Simulation summary

1. amorphous InGaZnO_x (In/Ga/Zn molar ratio 3/2/1), O atom (bonded to 2 In and 1 Ga; 3.16 Å from the defect) at an O vacancy (charge +2; the missing O was bonded to 1 In and 2 Ga; nearest metals Ga at 1.7 Å, In at 2.4 Å, Ga at 2.9 Å, Ga at 3.0 Å and In at 3.4 Å): r2SCAN (remark: such values missed their lab check; a learned potential made the glass; includes a lasting rearrangement of the glass) ¹⁷O QCC (C_Q) 4.60 MHz, EFG asymmetry parameter η 0.32
2. an α-In2Se3-type monolayer of In2O3, in a form with sixfold metals and the middle anion centred (AbCaB), on the polar form's lattice: HSE06 on r2SCAN+rVV10 geometries (remark: not checked against measurements; the polar form has no barrier to reversal) ΔE_tot w.r.t. the polar polymorph -258.25 meV per 5-atom cell
3. dissociation of adsorbed Si2H6 into adsorbed SiH3SiH2 and H on CO-precovered Co/Si-terminated CoSi(100) (3.4 CO/nm²), simulation cell of 1.17 nm² in the surface plane: rev-vdW-DF2 (remark: this method missed its lab check on clean surfaces' barriers; it may split as it lands; no saddle was found on the path; the top lies below the separated reactants or products) forward barrier on the proposed reaction coordinate, measured from the adsorbed reactant -0.03 eV
4. 4H-SiC, complex of a B-for-Si substitution and a Sc-for-Si substitution, 4H host, C1-symmetric defect of net charge 0: r2SCAN mean B–C distance (defect B to 2 C neighbours) 1.641 Å, total spin moment m_spin 0 μB
5. hexagonal La2O3 (P-3m1), complex of a Ge-for-La substitution and a N-for-O substitution, charge +1, spin 1/2, on the O site with 4 La at a mean 2.39 Å, about C1 symmetry, nucleus: La with 7 O at 2.40 to 2.75 Å, 4.98 Å from the atom with the most spin: PBEsol on HSE06 geometries (remark: this charge is never the stable one; the isotropic part lacks core polarization) isotropic HFCC for lanthanum-139 37.0 MHz, anisotropic ¹³⁹La hyperfine coupling constant b (A∥ = a + 2b) 12.6 MHz
6. rhombohedral YOF (R-3m), interstitial Ag: DD-RSH-CAM (remark: this charge state isn't settled) Ag–O nearest-neighbour bond length for charge +5 2.08 Å, Ag–O nearest-neighbour bond length for charge +4 2.03 Å, Ag–O nearest-neighbour bond length for charge +1 2.22 Å, Ag–O nearest-neighbour bond length for charge -1 2.45 Å
7. glassy TeO2, reaction Te-O + HF → Te-F + H-O of one molecule with one Te-O bond, one representative site, d(Te–O) = 1.91 Å, ∠Te–O–Te = 131°, attacked Te bound to 3 O, leaving O to 2 Te: PBE0-D3(BJ) on r2SCAN+rVV10 geometries (remark: a learned potential made the glass; the molecule splits at another bond first; the attacked bond doesn't fully break) calculated Γ-point band gap of the product supercell 4.67 eV
8. gaseous VHEt3, name: triethylhydridovanadium: ωB97M-V//ωB97X-D3(BJ) E(cation//rearranged cation) − E(cation//neutral) -2.01 eV, negative-ion energy change on relaxing from the neutral's geometry -0.54 eV